Computed values

Calculations on amorphous AlLaTaSiOx (Al:La:Ta:Si = 35:31:20:14) with HSE (remark: a learned potential made the glass) yield a computed gap with tail states of 5.34 eV.